DFT results

[LDA] cubic AuBiCa(110) slab, thickness t = 9.7 Å: mean density of states in a window of roughly ±0.2 eV centred on EF = 0.104 states/eV per atom
[r2SCAN] MoPt4W, (110) thin film, thickness ~8 Å, Ti replacing the outermost Mo atoms: mean density of states in a window of roughly ±0.2 eV centred on EF = 0.781 states/eV per atom
[r²SCAN+SOC] Pd7Sc3(100) slab (C2/m), thickness t = 7.0 Å (remark: doubtful): mean density of states in a window of roughly ±0.2 eV centred on EF = 0.496 states/eV per atom
[optB88-vdW] IrLa2Mg4Rh(010) slab (Amm2), thickness t = 4.1 Å (remark: doubtful): mean density of states in a window of roughly ±0.2 eV centred on EF = 0.635 states/eV per atom
[r²SCAN+SOC] GaSc5Te4 (I4/m): mean density of states in a window of roughly ±0.2 eV centred on EF = 0.492 states/eV per atom
[HSE06] beta-Cu3Ti(100) slab, thickness t = 4.3 Å: mean density of states in a window of roughly ±0.2 eV centred on EF = 0.696 states/eV per atom
[PBEsol] CuV3 (Cmmm): mean density of states in a window of roughly ±0.2 eV centred on EF = 0.910 states/eV per atom, Fermi velocity averaged over the Fermi surface = 3.272 10⁵ m/s
[LDA] Hg5Mn2(100) slab (P4/mbm), thickness t = 4.9 Å: mean density of states in a window of roughly ±0.2 eV centred on EF = 0.769 states/eV per atom, maximum local spin moment = 4.027 μB
[PBEsol] Cu3Si(0001) slab (P63/mmc), thickness t = 4.1 Å (remark: doubtful): mean density of states in a window of roughly ±0.2 eV centred on EF = 0.425 states/eV per atom
[r2SCAN] Ti6O (Cmmm), (010) surface, 8.1 Å film: mean density of states in a window of roughly ±0.2 eV centred on EF = 1.197 states/eV per atom
[mBEEF] AlCr2Fe (F-43m) (remark: doubtful): mean density of states in a window of roughly ±0.2 eV centred on EF = 0.507 states/eV per atom, Fermi velocity averaged over the Fermi surface = 1.135 10⁵ m/s, electron spin polarization in an energy window around EF = -99.78 %, maximum local spin moment = 2.597 μB
[HSE06] S2Sc5(001) slab (C2/c), thickness t = 15.5 Å: mean density of states in a window of roughly ±0.2 eV centred on EF = 0.688 states/eV per atom
[HSE06] EuGe2Rh2 (I4/mmm): mean density of states in a window of roughly ±0.2 eV centred on EF = 0.263 states/eV per atom, electron spin polarization in an energy window around EF = 16.80 %, maximum local spin moment = 6.932 μB
[r2SCAN] AlIn2(001) slab (C2/c), thickness t = 13.3 Å: mean density of states in a window of roughly ±0.2 eV centred on EF = 0.425 states/eV per atom
[r2SCAN] Pd5Ni (P4/mmm), (110) surface, 7.7 Å film: mean density of states in a window of roughly ±0.2 eV centred on EF = 1.120 states/eV per atom, electron spin polarization in an energy window around EF = -45.22 %, maximum local spin moment = 1.232 μB
[HSE06] CrIr(100) slab (Pmma), thickness t = 10.4 Å: mean density of states in a window of roughly ±0.2 eV centred on EF = 0.638 states/eV per atom
[HSE06] Ge3RhSr (I4mm): mean density of states in a window of roughly ±0.2 eV centred on EF = 0.292 states/eV per atom
[r2SCAN] BaCa4Sr8, (100) thin film, approximately 7 Å thick, indexed in the ordered unit cell, with Na on the outermost Ca sites (remark: doubtful): mean density of states in a window of roughly ±0.2 eV centred on EF = 1.059 states/eV per atom
[PBEsol] ErCu2Si2 (I4/mmm), (100) surface, 7.8 Å film (remark: doubtful): mean density of states in a window of roughly ±0.2 eV centred on EF = 1.715 states/eV per atom
[LDA] CaCo2P2(100) slab (P4/nmm), thickness t = 15.4 Å: mean density of states in a window of roughly ±0.2 eV centred on EF = 0.625 states/eV per atom
[HISS] 3C-Ag(311) slab, thickness t = 12.2 Å: mean density of states in a window of roughly ±0.2 eV centred on EF = 0.209 states/eV per atom
[r2SCAN] MgScNi (P4/mmm): mean density of states in a window of roughly ±0.2 eV centred on EF = 0.646 states/eV per atom
[PBEsol] CoV8 (I4/mmm): mean density of states in a window of roughly ±0.2 eV centred on EF = 1.118 states/eV per atom, Voigt–Reuss–Hill shear modulus = 55.05 GPa, aggregate Young's modulus Y (VRH) = 151.8 GPa, elastic stiffness c11 = 331.9 GPa, elastic stiffness c12 = 144.6 GPa, elastic stiffness c13 = 156.5 GPa
[LDA] V2W(10-10) slab (P-3m1), thickness t = 14.7 Å: mean density of states in a window of roughly ±0.2 eV centred on EF = 1.289 states/eV per atom